First-principles data

Formula	Space group	System	Method	Result
LiAc₄HgGe₂	R3̄m	-	r²SCAN	enthalpy of formation -0.48 eV atom⁻¹
Hg₂Cd₂SeSTe₂	Pmm2	under biaxial strain of +1% in the (001) plane, other dimensions fixed	LDA	average nearest-neighbor distance 2.646 Å; shortest Hg nearest-neighbour distance 2.605 Å; largest Hg–ligand distance in the first coordination shell 2.786 Å